Simulation summary

NbTi (P21/m, monoclinic) by r²SCAN → net moment 0.0 μB per atom
Hf6Co5Pt (Cmmm) by r²SCAN → net moment 0.5 μB per atom
Ra2FeNpO6 (I4/mmm) by r2SCAN+U → net moment 0.5 μB per atom
PRu (Pnma, orthorhombic) by r²SCAN → net moment 0.0 μB per atom
Sr4Ca5 (I4/mmm) by r²SCAN → net moment 0.2 μB per atom
Cr2RhTe4 (Fdd2) by r²SCAN → net moment 1.0 μB per atom
Ag2NiTi2Se6 (P-31m) by r²SCAN → net moment 0.0 μB per atom
Pt2ScTi (Pmma, orthorhombic) by r²SCAN → net moment 0.0 μB per atom
Na2Co(CO3)(SO4) (P21) by r2SCAN+U → net moment 0.0 μB per atom
Cr2Rh8Pt (C2/m) by r²SCAN → net moment 0.0 μB per atom
Ni3S (C2/m, monoclinic) by r²SCAN → net moment 0.0 μB per atom
GdHgKTe3 (Cmcm, orthorhombic) by r2SCAN+rVV10 → net moment 0.0 μB per atom
Ni9SbAs2 (P4/mmm) by r²SCAN → net moment 0.3 μB per atom
AgMnBrCl6 (C2) by r2SCAN+U+rVV10 → net moment 0.0 μB per atom
AgCoSc2Sn2 (P3m1, trigonal) by r²SCAN → net moment 0.0 μB per atom
AlCr2S6Tl2 (C2/m, monoclinic) by r²SCAN → net moment 0.5 μB per atom
AgCl8V2 (C2/m, monoclinic) by r2SCAN+U+rVV10 → net moment 0.3 μB per atom
Mn2S4Sn (P2/m, monoclinic) by r²SCAN → net moment 1.2 μB per atom
Cl12Cs3Pu4 (Im-3, cubic) by r2SCAN+U → net moment 1.2 μB per atom
Ta2V3W6 (C2/m) by r²SCAN → net moment 0.1 μB per atom
VAu8 (I4/mmm) by r²SCAN → net moment 0.0 μB per atom
Fe5Hf4Zr (P4/mmm, tetragonal) by r²SCAN → net moment 0.0 μB per atom
Li2WF6 (P42/mnm) by r2SCAN+U → net moment 0.2 μB per atom
AsSc3 (Pnma, orthorhombic) by r²SCAN → net moment 0.0 μB per atom